Computed values

[LDA] Hf2MoN3 (Immm), under an applied pressure of 12 GPa: electronic DOS in a window of about ±0.2 eV centered on the Fermi energy = 0.357 states/eV per atom
[LDA] cubic PrO2, under an applied pressure of 8 GPa: electronic DOS in a window of about ±0.2 eV centered on the Fermi energy = 2.627 states/eV per atom, mean Fermi velocity ⟨v_F⟩ = 0.431 10⁵ m/s, spin polarization around the Fermi energy = 100 %, max. atomic spin moment m_s = 1.113 μ_B [experimental value: PrO2 (Fm-3m) at ambient pressure: ordered moment 0.6 μB (for Pr, low temperature, approximate value)]